First-principles data

* bare Ru(0001) substrate, ordered monolayer of the thiol C12H23F3S (R-SH → RS* + ½ H2, R = 12,12,12-trifluorododecyl), 3.97 molecules/nm², 1 per cell: rev-vdW-DF2 (remark: this kind of calculation missed its lab check; such changes were mostly too negative) ΔWF upon coating -0.88 eV